First-principles data

r²SCAN gives O-phase Ti₂NbAl a bulk modulus of 134 GPa.
HSE gives ZnBeO2 (Pna21) a theoretical smallest valence-to-conduction band separation at the same k-point of 4.82 eV.
r2SCANh gives SrSnGeO₅ (C2/c) a formation enthalpy of -2.30 eV atom⁻¹.
r²SCAN predicts that Sr₃B₂S₆ (C2/c) has a largest eigenvalue of κ_lat (r2SCAN, phonon BTE, T = 300 K) of 1.99 W m-1 K-1.